First-principles data

Calculations on Pt<sub>2</sub>Ga<sub>2</sub>Al (P-3m1, no. 164) with G0W0 from r2SCAN yield a hot-electron lifetime at 2 eV (G0W0) of 18.9 fs, a hot-electron inelastic mean free path at 2 eV calculated with G0W0 of 12.5 nm, a hot-electron inelastic mean free path at 5 eV calculated with G0W0 of 3.2 nm, a hot-hole lifetime at 2 eV (G0W0) of 12.0 fs and a G0W0 hole inelastic mean free path at 2 eV of 7.1 nm.